DFT results

- FSG (SiOF) with 7 at.% F (modeled as Si36F8O68), one Ar atom, deepest energy well in a single cell, centered 3 Å from the closest atom of the undisturbed matrix, with a closest contact of 3.08 Å between Ar and F: PBE0-D3(BJ) on r²SCAN+rVV10 geometries (remark: not checked against measurements; the glass is a bond-switching model) E(host + dissolved gas) − E(host) − E(free gas) -0.20 eV
- gas-phase dissociation IMe → C5H7N2 (SMILES [CH2]n1[c-][n+](C)cc1) + H, parent molecule: 1,3-dimethylimidazol-2-ylidene: ωB97M-V//ωB97X-D3(BJ) (remark: not checked against measurements) bond strength (BDE, 0 K) 4.04 eV
- non-crystalline In–Ga–Zn oxide with [In]:[Ga]:[Zn] = 3:2:1, O atom (bonded to 3 In and 1 Zn; 2.74 Å from the defect) at interstitial H (charge -1; as a hydroxyl; nearest metals Ga at 2.4 Å, Zn at 2.6 Å, In at 2.7 Å, Ga at 2.8 Å and In at 2.9 Å): LAK on r²SCAN geometries (remark: such values missed their lab check; a learned potential made the glass; it may ionize in a larger cell; metals trap two of the electrons, and in HSE06 such forms are almost never as stable as charge +1) electric quadrupole coupling constant C_Q of the O-17 nucleus 1.27 MHz
- a-GaZnO (Ga:Zn = 1:1), Zn atom (neighbours O at 1.95, 1.99 and 2.05 Å; nearest metal Ga at 2.67 Å; 1.63 Å from the defect) with the most spin in its sphere at an O vacancy (charge +1; the missing O was bonded to 1 Ga and 2 Zn; nearest metals Ga at 1.6 Å, Zn at 1.6 Å, Zn at 2.5 Å, Ga at 3.3 Å and Ga at 3.3 Å): r2SCAN meta-GGA (remark: a learned potential made the glass; this form is never the stable one in HSE06) s-channel spin population in the atom's projector augmented-wave sphere 0.083 electrons, spin-up minus spin-down p occupancy of the atom's PAW sphere 0.067 electrons, atomic d spin population ρ_d within the PAW radius 0.002 electrons
- atomic F adsorbed on Al-terminated θ-CuAl2(001): r²SCAN+rVV10//rev-vdW-DF2 (remark: the same calculation in rev-vdW-DF2 missed its lab check) E_ads (negative if bound) -5.46 eV, formation energy with HF(g) and H2(g) as reference states -1.78 eV
- gas-phase dissociative attachment (e + Ir(OAc)2 → OAc⁻ + Ir(OAc)): r²SCAN-D4//ωB97X-D3(BJ) (remark: not checked against measurements; a ground state's spin is unsure) 0 K thermochemical threshold energy 2.06 eV
- amorphous HfO2 film surface with an areal OH density of 6.7/nm², reaction Hf(NEtMe)4 → HfC12H32N4(H)* (in which the surface's O-H bond parts, with what it took from the surface in brackets; Hf(NEtMe)4 = tetrakis(ethylmethylamido)hafnium) at a full inhibitor layer of acetylacetone (enol) (bound by Hacac + OH* → C5H7O2* + H2O; 3.3 per nm²), less one molecule per cell,, 1.19 nm² slab cell, gas phase at 10 Pa: transition-state theory on rev-vdW-DF2//r²SCAN+rVV10 (remark: not checked against measurements; a product has no bond to the surface, and might desorb; crowded by its periodic images; one patch of a glass that a learned potential made; the product can fall back, so it assumes a further step that takes 1 s; with estimated vibrations) log10 of net reaction events per site per second at 150 °C, disregarding competing reactions -24.0, log10 of net reaction events per site per second at 250 °C, disregarding competing reactions -23.3, log10 of net reaction events per site per second at 350 °C, disregarding competing reactions -22.8
- the gas-phase reaction SiHMe3 + NH3 → SiHMe2(NH2) + CH4: ωB97M-V//PBE0-D3(BJ) (remark: not checked against measurements; the barrier from the reactants' complex may be much higher) one-step activation enthalpy at 298 K relative to the separated reactants 208.2 kJ/mol, ΔG^‡ at 298 K, 1 bar for one step, referenced to isolated reactants 248 kJ/mol, ΔG^‡ at 500 K, 1 bar for one step, referenced to isolated reactants 278 kJ/mol, ΔG^‡ at 700 K, 1 bar for one step, referenced to isolated reactants 307 kJ/mol